Calculated properties

Ga4 Pt3 Sr1 (P4/mmm, No. 123)
functional: rVV10
remark: doubtful: it includes the strain energy of another functional's geometry
ΔEf: -0.68 eV per atom